{"formula": "N on O's site in amorphous In2O3", "case": "at an O site originally bonded to In at 2.17 Å, In at 2.18 Å, In at 2.29 Å, In at 2.37 Å, Fermi level at the conduction band minimum, against ½N2 and ½O2", "xc": "HISS", "remark": "a learned potential made the glass; not checked against measurements, and a related check on crystals missed; a single hole may be bound too weakly; one site in one model", "formation energy (charge 0) [eV]": 4.67}
{"formula": "Sr5Al9", "sg": "R-3m", "case": "r2SCAN structure", "xc": "LAK + Boltzmann transport with a constant mean free path", "remark": "the same calculation in r2SCAN missed its lab check; so anisotropic that a polycrystal's value can lie far from the mean", "apparent carrier density from the size of the mean Hall coefficient at 295 K [×10²² cm⁻³]": 0.992, "Hall mobility at 295 K per nm of mean free path [cm²/(V s)]": 2.35}
{"formula": "amorphous In-Zn-O with In:Zn = 1:1", "case": "Zn atom (bonded to 5 O at 1.99 to 2.38 Å), defect-free, quenched sample 3", "xc": "r²SCAN with semicore states", "remark": "such values missed their lab check; a learned potential made the glass", "quadrupole coupling C_Q of ⁶⁷Zn [MHz]": -14.4}
{"formula": "reaction HCl* → Cl* + H* on Sc/Si-terminated ScSi(010) (axes c < a < b)", "xc": "rev-vdW-DF2", "remark": "this method missed its lab check; probably too high; no saddle, as the path falls straight to the products; a reactant or product has no intact minimum", "energy of the proposed path's top relative to the gas-phase reactant [eV]": -0.54}
{"formula": "bare RuAl(110)", "case": "Sn atom (in C6H18N3Sn; bonded to 3 N, and to Ru of the surface) of reacted Sn(NMe2)4 (split into C6H18N3Sn (on Al and Ru) and C2H6N (on Al and Ru)), coverage 1.00 per nm²", "xc": "r²SCAN on r²SCAN+rVV10 geometries", "remark": "other products may be lower", "Bader charge of Sn (ground state) [e]": 1.47, "Bader charge of Sn (with the core hole, counting its charge) [e]": 1.54, "adsorbate's gain of Bader electrons with the core hole (which overstates the charge transfer)": 0.83}
{"formula": "isolated neutral Si–Xe diatomic system", "case": "lowest electronic state found", "xc": "scalar-relativistic r²SCAN", "highest occupied orbital energy (0.25 Å apart) [eV]": -2.66, "highest occupied orbital energy (0.3 Å apart) [eV]": -2.91, "highest occupied orbital energy (0.35 Å apart) [eV]": -2.47, "highest occupied orbital energy (0.4 Å apart) [eV]": -1.92, "highest occupied orbital energy (0.45 Å apart) [eV]": -2.17, "highest occupied orbital energy (0.5 Å apart) [eV]": -3.18}
{"formula": "isolated neutral K–Br diatomic system", "case": "lowest electronic state found, head-on collision, by centre-of-mass energy", "xc": "scalar-relativistic PBE0", "remark": "not checked against measurements", "distance of closest approach (at 1000 eV) [Å]": 0.536, "distance of closest approach (at 3000 eV) [Å]": 0.3646}
{"formula": "H-MoSTe/WSe2 heterobilayer with AbA CaC stacking (top layer Te-Mo-S from the bottom up)", "case": "sites lettered from the bottom, anions in capitals, strained to a common lattice", "xc": "rev-vdW-DF2", "remark": "not checked against measurements", "electrostatic potential step (vacuum above minus below) [mV]": -1329.5, "interlayer shear mode of rigid layers [cm-1]": 16.4, "interlayer breathing mode of rigid layers [cm-1]": 26.9}
{"formula": "amorphous InGaZnO4", "case": "Zn atom (neighbours O at 1.94, 1.94, 1.95 and 1.98 Å; nearest metal Zn at 3.03 Å; 2.07 Å from the defect) at an O vacancy (charge +2; the missing O was bonded to 1 In, 1 Ga and 1 Zn; nearest metals In at 1.7 Å, Zn at 2.1 Å, Zn at 3.0 Å, Ga at 3.1 Å and Ga at 3.4 Å)", "xc": "HSE06 on r²SCAN geometries", "remark": "such values missed their lab check; a learned potential made the glass; includes a lasting rearrangement of the glass", "quadrupole coupling C_Q of ⁶⁷Zn [MHz]": -11.6, "field-gradient asymmetry η": 0.62}
{"formula": "C on B's site beside an adatom of H in free-standing monolayer h-BN", "xc": "HSE06", "remark": "the carrier is lower when delocalised; the conduction band edge is a weakly bound state; such values missed their lab check", "transition level below conduction band (0/-1) [eV]": -0.78}
{"formula": "amorphous In-Ga-Zn oxide (In:Ga:Zn = 1:3:2)", "case": "Ga atom (neighbours O at 1.82, 1.84, 1.87 and 1.89 Å; nearest metal Zn at 2.96 Å; 6.97 Å from the defect) at an O vacancy (charge +1; the missing O was bonded to 2 Ga and 1 Zn; nearest metals Zn at 2.0 Å, Ga at 2.3 Å, Ga at 2.4 Å, Ga at 3.0 Å and In at 3.4 Å)", "xc": "r²SCAN", "remark": "not checked against measurements; a learned potential made the glass; this method's Ga and In couplings were 30 to 70% too small in two measured radicals; the isotropic part lacks core polarization; this form is never the stable one in HSE06", "isotropic ⁶⁹Ga hyperfine coupling [MHz]": 43.7, "principal ⁶⁹Ga hyperfine value (smallest in size) [MHz]": 41.5, "principal ⁶⁹Ga hyperfine value (middle in size) [MHz]": 42.2, "principal ⁶⁹Ga hyperfine value (largest in size) [MHz]": 47.5}
{"formula": "oxidative addition [Ir(Me-amd)(CO)] + NH3 → [IrH(Me-amd)(NH2)(CO)] in the gas phase", "case": "Me-amd: N,N'-dimethylacetamidinate", "xc": "transition-state theory with Eckart tunneling on PW6B95-D3(BJ)//ωB97X-D3(BJ)", "remark": "the same calculation in ωB97M-V missed its lab check on rates; overstated, as the saddle lies below the reactants; may be far slower at low pressure", "log10 of the rate constant in cm³ molecule⁻¹ s⁻¹ (100 °C, high-pressure limit)": -9.3, "log10 of the rate constant in cm³ molecule⁻¹ s⁻¹ (200 °C, high-pressure limit)": -9.6, "log10 of the rate constant in cm³ molecule⁻¹ s⁻¹ (300 °C, high-pressure limit)": -10.2, "log10 of the rate constant in cm³ molecule⁻¹ s⁻¹ (400 °C, high-pressure limit)": -10.6}